Calculated properties

## zirconium ditelluride (Pa3̄)
rev-vdW-DF2 results
volume: 30.1 Å³ per atom